α-cristobalite SiO2(101) with 4.9 single silanols per nm², band of the symmetric C-H stretch of CH3 bonded to N (one mode per cell) at the reacting site before the step O-Hf(NEtMe)(OH)2* + H2O → O-Hf(OH)3* + HNEtMe (earlier: Hf(NEtMe)4 binds at O-H and loses NEtMe as HNEtMe, then H2O replaces the grafted group's NEtMe with OH, releasing HNEtMe (twice)), 1.6 nm² cell
functional: DFT (PBEsol)
remark: such values missed their lab check in r2SCAN+rVV10
harmonic frequency: 2874 cm-1

wurtzite GaN in P63mc, Cd on Ga's site next to S on N's site, charge 0, Cs symmetry, local vibrational mode: the 2nd highest of 3, in a phonon gap
functional: r2SCAN meta-GGA
remark: its lab check passed, but had no case like this
harmonic vibrational frequency: 421 cm-1
harmonic vibrational wavenumber after ³²S → ³⁴S isotopic substitution at the S atom of the defect: 412 cm-1